## CoPt2NiSi4 (Pm), (001) plane strained biaxially by +0.5%
GGA-PBE results
lattice constant a: 5.400 Å
lattice constant b: 3.445 Å
lattice constant c: 5.880 Å
density: 9.414 g/cm³
mean distance to the nearest neighbour: 2.328 Å
shortest distance from Co to its first shell of neighbours: 2.286 Å

## BiSb3Pb4O14 (R-3m), same cell size and shape as BiSb3Sn4O14
HSE06@PBE results
calculated smallest direct gap: 2.262 eV

## Ta2Si (I4/mcm), (100) plane strained biaxially by +2%
DFT-LDA results
volume: 15.8 Å³ per atom

## ZnGeP2 (Pna21)
PBE+D3 results
electron effective mass: 0.35 electron masses

## In2AlN2As (Pm), (010) plane strained biaxially by -1.6%
revPBE results
density of states within about 0.4 eV of the Fermi level: 0.083 states/eV per atom

## Ta3VO10 (Pm), (001) plane strained biaxially by +0.8%
GGA-PBEsol results
calculated band gap: 1.38 eV

## Hf2IrAgSn2 (R3m), -0.8% uniaxial strain along [1-100]
SCAN results
hole mass (harmonic mean over directions): 0.462 m_e

## SnReSe4 (P2/m)
rSCAN results
density of states within about 0.2 eV of the Fermi level: 0.413 states/eV per atom
spin polarisation near the Fermi level: 17.72 %
largest spin moment on one atom: 1.459 μB

## GaAlSb2 (C2/m), +2% (001) biaxial strain, out-of-plane dimension fixed
SCAN results
remark: doubtful: the k-mesh, or the interpolation on it, may be too coarse
density of states within about 0.2 eV of the Fermi level: 0.358 states/eV per atom
mean Fermi velocity: 9.433 10⁵ m/s

## VReO3F2 (Cmcm)
PBE+U results
volume: 13.4 Å³ per atom

## BaPI (Cc), +2.4% biaxial strain in the (100) plane
DFT-LDA results
remark: doubtful: the gap is so narrow that the bands may be crossed or inverted
calculated smallest direct gap: 0.233 eV

## ZrMoS4 (P-6m2)
PBE+D3(BJ) results
remark: doubtful
density of states within about 0.2 eV of the Fermi level: 0.178 states/eV per atom

## HfC (P63/mmc), starting model isostructural with NiAs
GGA-PBE results
volume: 13.2 Å³ per atom

## Ga3Li (Pm-3m), (111) plane strained biaxially by -2.4%
GGA-PBEsol results
density of states within about 0.2 eV of the Fermi level: 0.329 states/eV per atom
energy relative to the unstrained cell: 5.459 meV/atom
mean in-plane stress, positive in tension: -2.531 GPa

## AuAsTe2 (P3m1)
SevenNet-0 (machine-learned potential) results
remark: doubtful: it relaxed to a cell whose proportions differ from the given one's by over 8%
volume: 31.5 Å³ per atom

## W2TiGeSi5 (I4mm), (001) plane strained biaxially by +3%
GGA-PBE results
calculated band gap: 0.00 eV